rhombohedral Hf2BTe (space group #166) by PET-OMat-S (machine-learned potential) → lowest optical-branch frequency at the BZ center (negative for an imaginary mode) 105.7 cm^-1
rhombohedral AgGaSe2 (space group #166) by hybrid DFT (HSE06) → lowest optical-branch frequency at the BZ center (negative for an imaginary mode) 30.81 cm^-1
trigonal MgHg5Se4Te2 (space group #157) by DFT (PBEsol) → lowest optical-branch frequency at the BZ center (negative for an imaginary mode) 19.45 cm^-1, mean phonon thermal conductivity κ_ph at a temperature of 300 K 0.482 W/m-K, phonon thermal conductivity κ_ph in the plane normal to c at 300 K 0.454 W/m-K, Tr(κ_L)/3 at 300 K with zero isotopic mass variance 0.482 W/m-K
orthorhombic Al3GaSb2Bi2 (space group #42), -1% uniaxial deformation along [010] by DFT (r2SCAN) → lowest optical-branch frequency at the BZ center (negative for an imaginary mode) 53.70 cm^-1